Simulation summary

Formula, Space group, Case, Theory, Result
Sc4TiSb5, -, "(001) film, about 14 Å thick ({100} on the underlying cubic axes)", HSE06 hybrid DFT, density of states within about 0.2 eV of the Fermi level 0.217 states/eV per atom
VPd4Ni3Ge4, P-4m2, -, r2SCAN meta-GGA, lattice constant a 3.606 Å; lattice constant c 12.90 Å
Ti4Mo3Al9, P4/mmm, "vanadium dopant on a titanium site (site 2 of 3), sublattice concentration 1/8", DFT (PBEsol), density of states within about 0.4 eV of the Fermi level 0.641 states/eV per atom
Pt5ZnAs, P4/mmm, "phosphorus dopant on an arsenic site, sublattice concentration 1/4", MACE-MPA-0 (machine-learned potential), substitution energy -0.61 eV